Q: What does DFT (PBEsol) give for Mg diffusion within the Σ5 symmetric tilt grain boundary with (210) boundary plane and [001] tilt axis in fcc Ir (remark: the same calculation in r2SCAN missed its lab check)?
A: The energy change on segregation from the lowest-energy site in bulk Ir (negative if energetically favourable) is -0.60 eV.